{"compound": "CH2CC_ads on molybdenum (321)", "method": "rev-vdW-DF2", "remark": "this method missed its lab check", "formation energy w.r.t. CH4(g) + H2(g) [eV]": 2.09}
{"compound": "bare, unpassivated amorphous InGaZnO4", "system": "C atom (bonded to O and Co; C-O 1.16 Å, C-Co 1.72 Å) of intact adsorbed dicobalt hexacarbonyl tert-butylacetylene, coverage 0.86 per nm²", "method": "r2SCAN on r2SCAN+rVV10 geometries", "remark": "one small patch, and a learned potential made the glass; less sure, as electrons probably drifted into a level that the hole pulls down", "QTAIM charge of C in the presence of the core hole, including the hole's charge [e]": 0.39, "adsorbate Bader electron gain in the core-hole state (overstates charge transfer)": 0.11}
{"compound": "Cl-transfer step from adsorbed AlHCl2 to the Ir(111) surface, AlHCl2* → AlHCl* + Cl*", "method": "r2SCAN+rVV10//rev-vdW-DF2", "remark": "this method puts whole depositions too far uphill; a bond is so stretched that an adsorbate may be little more than its pieces", "reaction energy at infinite separation of the adsorbed species [eV]": 0.01}
{"compound": "gas-phase dissociation NC4H8 → C4H7N (SMILES C1=NCCC1) + H", "system": "parent molecule: the neutral radical of the pyrrolidino ligand", "method": "PBE0-D3(BJ)//ωB97X-D3(BJ)", "remark": "not checked against measurements", "bond dissociation energy (BDE) at 0 K [eV]": 1.38}
{"compound": "gas-phase reaction Al(C2H5)2I → Al(C2H5)I + C2H5", "method": "CCSD(T)//PBE0-D3(BJ)", "remark": "not checked against measurements", "heat of reaction, ΔH, at 298 K [kJ mol⁻¹]": 317.6}
{"compound": "gas-phase reaction InCl(OiPr)2 → InCl(OiPr) + OiPr", "method": "r2SCAN-D4//PBE0-D3(BJ)", "remark": "not checked against measurements", "bond dissociation enthalpy at 298 K [kJ mol⁻¹]": 269.9}
{"compound": "O-bound H⁺ at the 180° (21-30) DW in wz-ZnO", "system": "an IDB* with a kink every 2½ cells, whose step moves those kinks, charge +1, one defect per 89 Å² of wall", "method": "LDA on r2SCAN+rVV10 geometries", "remark": "not checked against measurements; the defect partly reverses its neighbours; uncorrected for its images' field, which can attract the wall", "activation energy of the single wall step that crosses the defect, taken in the easier direction [eV]": 0.620, "energy barrier for the DW to step through the point defect, hard direction of motion [eV]": 0.621, "highest overall energy barrier for domain-wall motion past the defect in the easier direction [eV]": 0.927, "overall migration barrier of the domain wall past the defect in the harder direction [eV]": 0.966}
{"compound": "Si-O bond cleavage in Si(OH)3-OH by NH2O⁻ in aqueous solution", "system": "3 further explicit waters, etchant at 1 mol/L, associative path", "method": "ωB97M-V/C-PCM//B3LYP-D4", "remark": "this method missed its lab check", "Gibbs energy of activation at 25 °C taken as the largest increase from the reactants or any preceding minimum [kJ mol⁻¹]": 70.1, "log10 k (Eyring, per bond, k in s⁻¹, 25 °C, 1 M etchant)": 0.5}